Computed values

Task: estimate the LDA result for orthorhombic Cd2SnSe2S2 [Fmm2].
Answer: excess enthalpy over a mechanical mixture of I-42m Cd2SnSe4 and I-42m Cd2SnS4 0.170 meV/atom

Q: What does mTASK give for monoclinic Cs2KH6N3 [Cm]?
A: The calculated band-gap energy is 5.79 eV.